Computed values

We ran r²SCAN ΔSCF on r²SCAN+rVV10 geometries on a C atom (in C13H17HfO4; bonded to H, 2 C and Hf; C-C 1.41 to 1.42 Å, C-Hf 2.53 Å; one of 4 alike) of the adsorbed product of the step O-Hf(MeCp)2(OMe)* + O3 → O-Hf(MeCp)(OMe)(MeCpO3)* (earlier: Hf(MeCp)2Me(OMe) binds at O-H and loses Me as CH4) on hydroxylated α-cristobalite SiO2(101) (single silanols, 4.9 OH/nm²) (adsorption density 0.61 nm⁻²) (remark: not checked against measurements; the product may have lower forms) and found that its core-level C 1s binding-energy shift (relative to C bonded to H, 2 C and Hf in gaseous Hf(MeCp)2Me(OMe), a mean over 4 such atoms) is 0.53 eV, its initial-state part of the C 1s shift (relative to C bonded to H, 2 C and Hf in gaseous Hf(MeCp)2Me(OMe), a mean over 4 such atoms) is 1.03 eV and its final-state (screening) part of the C 1s shift (relative to C bonded to H, 2 C and Hf in gaseous Hf(MeCp)2Me(OMe), a mean over 4 such atoms) is -0.50 eV. When a C atom (in C4HF6; bonded to 2 F and C, and to O of the surface) of reacted hexafluorobutadiene (turned into C4HF6 (with H from the slab, on Hf and O)) on hydroxylated monoclinic HfO2 (001) facet with 7.6 μ-OH groups per nm² (adsorption density 0.95 nm⁻²) is calculated with HSE06 ΔSCF on r²SCAN+rVV10 geometries (remark: not checked against measurements; other products may be lower), the C 1s CLS vs. the C site with 2 F and one C as bonded neighbors in gas-phase C4F6 is 0.69 eV.